trigonal Cu₂ZnO₄ (copper zinc oxide) (space group P3m1, #156) by r2SCAN => calculated band gap 0.00 eV
rhombohedral Cu1 Ni2 O6 Sb1 (space group R3, #146) by HSE06 => calculated band gap 1.61 eV
triclinic C₁₈H₁₂FNO₃ (space group P1̄, #2) by HSE06 => calculated band gap 1.96 eV
orthorhombic Ba-Mg-In-Al compound BaMgInAl₂ (space group Imm2, #44) by r2SCAN => calculated band gap 0.00 eV
AgMgRhCl6 (space group P-31c) by HSE06 => calculated band gap 3.00 eV
monoclinic Li4 O6 Rh1 Si1 (space group C2, #5) by HSE06 => calculated band gap 1.48 eV
rhombohedral NaLa₆FeI₁₂ (sodium lanthanum iron iodide) (space group R3̄, #148) by r²SCAN+rVV10 => calculated band gap 1.18 eV
orthorhombic BiTiS₃ (bismuth titanium sulfide) (space group Pnma, #62) by HSE06 => calculated band gap 0.85 eV
C14H8CuN6O2 (space group P-1) by HSE06 => calculated band gap 2.58 eV
trigonal Y₃Zr₂N₄ (yttrium zirconium nitride) (space group P3̄m1, #164) by r²SCAN+rVV10 => calculated band gap 0.00 eV
orthorhombic Ac₂PuH₈ (actinium plutonium hydride) (space group Immm, #71) by r2SCAN => calculated band gap 0.14 eV
monoclinic O6 Pb2 Sb1 Y1 (space group C2/m, #12) by HSE06 => calculated band gap 3.36 eV
C20H14F4O4 (space group P-1) by HSE06 => calculated band gap 3.42 eV
monoclinic Ca₅MgBr₁₂ (calcium magnesium bromide) (space group C2/m, #12) by HSE06 => calculated band gap 5.65 eV
orthorhombic Nd2 O4 Se1 Si1 (space group Pbcm, #57) by HSE06 (remark: 4f levels left out) => calculated band gap 3.63 eV
orthorhombic Cu₂MgO₄ (copper magnesium oxide) (space group Imma, #74) by HSE06 => calculated band gap 0.00 eV
SrSn2Te3 (space group Immm) by HSE06 => calculated band gap 0.98 eV
C8H16B2CaN4 (space group Ccce) by HSE06 => calculated band gap 4.27 eV
rhombohedral Nb1 Se1 Te1 (space group R3m, #160) by r²SCAN+rVV10 => calculated band gap 0.00 eV
tetragonal NaGa₄I₅ (sodium gallium iodide) (space group I4/m, #87) by HSE06 => calculated band gap 2.22 eV
monoclinic Y₃IrGe₃ (yttrium iridium germanide) (space group C2/m, #12) by r2SCAN => calculated band gap 0.00 eV
triclinic C₂₂H₄₄N₂O₄ (space group P1̄, #2) by r²SCAN+rVV10 => calculated band gap 5.74 eV
tetragonal Cs₂KMn₂Cl₇ (cesium potassium manganese chloride) (space group I4/mmm, #139) by r²SCAN+U+rVV10 => calculated band gap 4.73 eV
LaPdCrO6 (space group P-31c) by HSE06 => calculated band gap 1.82 eV
tetragonal Li₂RuF₆ (lithium ruthenium fluoride) (space group P4₂/mnm, #136) by GW (G0W0@r²SCAN) => calculated band gap 3.96 eV
cubic V₆AlP (vanadium aluminum phosphide) (space group Pm3̄, #200) by r2SCAN => calculated band gap 0.00 eV
triclinic Rb₂NbS₃ (rubidium niobium sulfide) (space group P1̄, #2) by HSE06 => calculated band gap 1.94 eV
monoclinic C₁₁H₁₀O₃ (space group P2₁, #4) by HSE06 => calculated band gap 2.65 eV
orthorhombic KNa₂PuO₅ (potassium sodium plutonium oxide) (space group Immm, #71) by HSE06 => calculated band gap 3.30 eV
Ba4InO2 (space group Ima2) by HSE06 => calculated band gap 0.00 eV
rhombohedral Ba-Bi compound Ba₃Bi₂ (space group R3̄c, #167) by HSE06 => calculated band gap 1.08 eV
BaAu5In (space group I-4m2) by r2SCAN => calculated band gap 0.00 eV